First-principles data

Crystal, Space group, System, Method, Remark, Surface energy σ [J/m²]
chalcopyrite GeN₂Zn, -, "(110) facet, 9.6 Å film", SOGGA, doubtful: it includes the strain energy of another functional's geometry, 1.9
BaGaSbF, P4/nmm, "(101) surface, 8.3 Å film", optB88-vdW, doubtful: it includes the strain energy of another functional's geometry, 0.4
CoPt, I41/amd, "(110) surface, 9.2 Å film", EAM (force field), -, 2.7
NbO₈TaTi₂, No. 71, "(001) facet, 10.1 Å film", SevenNet-0 (machine-learned potential), -, 0.6
MnSe, No. 194, "(112̄0) facet, 7.5 Å film", r2SCAN, not the ground state; doubtful: it includes the strain energy of another functional's geometry, 0.5
Ni₃Sr₂, No. 64, "(110) facet, 4.5 Å film", SevenNet-l3i5 (machine-learned potential), -, 0.4
Ba₂S₆Th, No. 137, "(100) facet, 5.5 Å film", PET-OMat-S (machine-learned potential), -, 0.4
ScPt2In, Fm-3m, "(110) surface, 6.9 Å film", PET-MAD-S 1.6 (machine-learned potential), -, 1.1
wurtzite-stannite Ag₂GeS₄Zn, -, "(110) facet, 10.2 Å film", vdW-DF2, doubtful: it includes the strain energy of another functional's geometry, 0.3
TeZr₃, No. 123, "(110) facet, 7.8 Å film", HISS, doubtful: it includes the strain energy of another functional's geometry, 1.5
Ba₂PdSe, No. 166, "(112̄0) facet, 9.1 Å film", LDA, doubtful: it includes the strain energy of another functional's geometry, 0.6
Ba₂Bi₂Zn, No. 36, "(100) facet, 9.7 Å film", PBEsol, -, 0.6
HfMg₂O₄, No. 12, "(100) facet, 21.1 Å film", HSE06, -, 0.7
Co₄Ir₃, No. 2, "(010) facet, 10.4 Å film", MACE-MPA-0 (machine-learned potential), -, 2.5
AlV₃W₂, No. 123, "(101) facet, 11.7 Å film", HISS, doubtful: it includes the strain energy of another functional's geometry, 3.3
Ir₄Nb₅Rh, No. 123, "(101) facet, 8.4 Å film", optB88-vdW, doubtful: it includes the strain energy of another functional's geometry, 3.0
NO₃Sc₃, No. 11, "(010) facet, 7.8 Å film", r2SCAN+D3(BJ)-ATM, -, 2.3
AuInSc, No. 189, "(101̄0) facet, 11.0 Å film", r2SCAN, -, 1.4
Al₃Nb₂Pt, No. 194, "(101̄0) facet, 13.5 Å film", r2SCAN+SOC, doubtful: it includes the strain energy of another functional's geometry, 2.1
LaSiZn₃, No. 107, "(100) facet, 8.3 Å film", BEEF-vdW, doubtful: it includes the strain energy of another functional's geometry, 1.1
Ni7GaAs2, I4/mmm, "(100) surface, 7.2 Å film", PBEsol, "doubtful: the cells may differ in a second way, such as a distortion that only some of them made, so their differences needn't come from the stated change", 1.6
BLaNRh, No. 129, "(001) facet, 22.4 Å film", HSE06, doubtful: it includes the strain energy of another functional's geometry, 1.0
Mo₅Ti₂, No. 166, "(0001) facet, 19.1 Å film", rMS-RPBEl, doubtful: it includes the strain energy of another functional's geometry, 3.3
InNi₂U₂, No. 127, "(100) facet, 7.4 Å film", PBEsol, -, 1.8